Simulation summary

crystal & symmetry & system & theory & result \\
\hline
ErZrSb & I4/mmm & (110) surface, ending in half a plane of Zr over ErSb & r2SCAN & outward relaxation of surface Zr atoms relative to the slab center -0.22 angstrom \\
YScMg2Ag4 & R-3m & (01-18) surface, ending in YScMg2Ag4 over YScMg2Ag4 & r2SCAN & outward relaxation of surface Mg atoms relative to the slab center -0.07 angstrom; outward relaxation of surface Y atoms relative to the slab center 0.12 angstrom; outward relaxation of surface Sc atoms relative to the slab center -0.12 angstrom \\
double perovskite Ba2CaTeO6 & - & (111) facet, a half-occupied layer of Ca termination above Ba & r2SCAN & outward relaxation of surface Ca atoms relative to the slab center -0.22 angstrom \\
Sr2Ta2O7 (strontium pyrotantalate) & #36 & (010) facet, Sr termination above O & r2SCAN & outward relaxation of surface Sr atoms relative to the slab center -0.65 angstrom \\
Sr2Pd2In & #15 & (001) facet, a half-occupied layer of In termination above Sr & r2SCAN & outward relaxation of surface In atoms relative to the slab center -0.16 angstrom \\
Sb2TeSe2 & #166 & (01-15) facet, Se termination above Sb2Te & r²SCAN+rVV10 & outward relaxation of surface Se atoms relative to the slab center -0.09 angstrom \\
Fe5B2 & Cmmm & (111) surface, ending in B over Fe & r2SCAN & outward relaxation of surface B atoms relative to the slab center -0.02 angstrom \\
C15H10AgN5O4 & #4 & (001) facet, H (out of CH) termination above H, C, C (out of CH) and H & r²SCAN+rVV10 & outward relaxation of surface H atoms relative to the slab center -0.04 angstrom \\
Fe7Sn8 & #10 & (001) facet, a half-occupied layer of Fe termination above Sn & r2SCAN & outward relaxation of surface Fe atoms relative to the slab center -0.28 angstrom \\
niobium indium carbide MAX phase & - & (10-11) facet, a half-occupied layer of C termination above In & r2SCAN & outward relaxation of surface C atoms relative to the slab center -0.27 angstrom \\
VWMo2 & #225 & (110) facet, VWMo2 termination above VWMo2 & r2SCAN & outward relaxation of surface V atoms relative to the slab center -0.12 angstrom; outward relaxation of surface W atoms relative to the slab center -0.10 angstrom; outward relaxation of surface Mo atoms relative to the slab center -0.03 angstrom \\
La3SbO7 & #63 & (100) facet, La termination above 3 O & r2SCAN & outward relaxation of surface La atoms relative to the slab center -0.30 angstrom \\